{"compound": "gas-phase reaction SnCp2 → SnCp + Cp", "method": "r²SCAN-D4//PBE0-D3(BJ)", "remark": "not checked against measurements", "bond dissociation enthalpy at 298 K [kJ/mol]": 257.5}
{"compound": "Sn5/W(110)", "system": "unreacted with the surface", "method": "GGA-PBEsol", "remark": "the same calculation in r2SCAN+rVV10 missed its lab check", "energy of the heaped or upright form less the flat-lying form [eV]": 1.34}